PBEsol+D3 predicts that Al2In4P2As3Sb in P1 has a formation enthalpy of -0.25 eV atom⁻¹.

DFT (PBE) gives Mg2GeO2Se2 in #8 (remark: doubtful: it includes the strain energy of another functional's geometry) a formation enthalpy of -1.41 eV atom⁻¹.

revPBE+D3(BJ) predicts that AlInO3 in #161 (remark: doubtful: it includes the strain energy of another functional's geometry) has a formation enthalpy of -2.25 eV atom⁻¹.

DFT (r2SCAN) predicts that ordered Al0.375Ga0.625As in #8 has a formation enthalpy of -0.52 eV atom⁻¹.